Formula; Space group; Case; Theory; Remark; ΔE_sub [eV]
tetragonal ordered In0.75Ga0.25P0.5As0.5; No. 115; Sn incorporated on the Ga sublattice (Sn_Ga), on 1 of 4 sublattice sites; PBE+D3; doubtful: it includes the strain energy of another functional's geometry; 0.95
monoclinic ordered Cd0.25Zn0.75O; No. 8; In incorporated on the Zn sublattice (In_Zn) (site 5 of 6), on 1 of 12 sublattice sites; PET-OMat-S (machine-learned potential); -; 0.33
hexagonal TaMoSe4; No. 187; Cl incorporated on the Se sublattice (Cl_Se) (next to 3 Ta), on 1 of 16 sublattice sites; PET-OMAD-S (machine-learned potential); doubtful: it includes the strain energy of another functional's geometry; -0.77
rhombohedral SiTiN2; No. 166; W incorporated on the Ti sublattice (W_Ti), on 1 of 7 sublattice sites; optB88-vdW; doubtful: it includes the strain energy of another functional's geometry; 3.18
brookite (titanium(IV) oxide); -; Sb incorporated on the Ti sublattice (Sb_Ti), on 1 of 16 sublattice sites; DFT-PBE; doubtful; 6.12
cubic strontium titanium oxide; -; Ni incorporated on the Ti sublattice (Ni_Ti), on 1 of 8 sublattice sites; DFT-PBE; -; 8.14
rhombohedral Mn2TiSnO6; No. 146; Bi incorporated on the Ti sublattice (Bi_Ti), on 1 of 4 sublattice sites; DFT-PBE; -; 6.15
hexagonal La3Y; No. 194; Sr incorporated on the Y sublattice (Sr_Y), on 1 of 6 sublattice sites; WC; doubtful: it includes the strain energy of another functional's geometry; 0.35
SnSi3C2Ge2; P3m1; In substituting for Sn, 1 in 4; PBE+D3; doubtful: it includes the strain energy of another functional's geometry; -0.46
galena (lead sulphide); -; Br incorporated on the S sublattice (Br_S), on 1 of 16 sublattice sites; WC; doubtful: it includes the strain energy of another functional's geometry; 0.12
trigonal InGa4YN6; No. 156; O incorporated on the N sublattice (O_N) (site 3 of 6), on 1 of 18 sublattice sites; DFT-PBEsol; -; -1.55
tetragonal copper zinc silicon selenide (Cu2ZnSiSe4); No. 82; Au incorporated on the Zn sublattice (Au_Zn), on 1 of 4 sublattice sites; DFT-PBEsol; -; 1.62
monoclinic ordered Sc0.5Al0.5N; No. 12; Pb incorporated on the Al sublattice (Pb_Al) (site 2 of 2), on 1 of 6 sublattice sites; PET-OMAD-S (machine-learned potential); -; 6.06
GeSi7; R3; As substituting for Si (site 1 of 3), under -1.5% of biaxial strain in the (0001) plane ({111} on the underlying cubic axes), 1 in 28; SevenNet-l3i5 (machine-learned potential); -; -0.18
tetragonal Zn4ZrSb2As2; No. 123; Hf incorporated on the Zr sublattice (Hf_Zr), on 1 of 4 sublattice sites; r2SCAN+rVV10; doubtful: it includes the strain energy of another functional's geometry; 0.42
BiSbSe2Te; -; Cl incorporated on the Te sublattice (Cl_Te) in a sheet, on 1 of 7 sublattice sites; SevenNet-l3i5+D3(BJ) (machine-learned potential); -; -1.17
tetragonal TaW3Si8; No. 123; Mo incorporated on the W sublattice (Mo_W) (site 2 of 2), on 1 of 6 sublattice sites; vdW-DF-cx; doubtful: it includes the strain energy of another functional's geometry; -0.39
tetragonal ordered Mg0.5Zn0.5Te; No. 115; As incorporated on the Te sublattice (As_Te), on 1 of 16 sublattice sites; DFT-PBEsol; -; 1.59
GaAlSb2; P-4m2; Bi substituting for Sb, 1 in 16; DFT-PBEsol; -; 0.43
trigonal Hf3W3Al2C4; No. 156; Zr incorporated on the Hf sublattice (Zr_Hf) (site 2 of 3), on 1 of 12 sublattice sites; DFT-PBEsol; doubtful: the cells may differ in a second way, such as a distortion that only some of them made, so their differences needn't come from the stated change; 0.02
orthorhombic CoNiSi4; No. 59; Zn incorporated on the Co sublattice (Zn_Co), on 1 of 4 sublattice sites; DFT-PBEsol; -; 3.65
monoclinic In5AlP2As4; No. 6; Si incorporated on the As sublattice (Si_As) (site 2 of 4), on 1 of 8 sublattice sites; MACE-MPA-0 (machine-learned potential); -; 1.28
trigonal WSSe; No. 156; As incorporated on the S sublattice (As_S) (site 1 of 4), on 1 of 16 sublattice sites; r2SCAN+D3(BJ)-ATM; -; 2.01
orthorhombic TaNbCN; No. 25; W incorporated on the Nb sublattice (W_Nb), on 1 of 8 sublattice sites; DFT-PBE; -; 0.66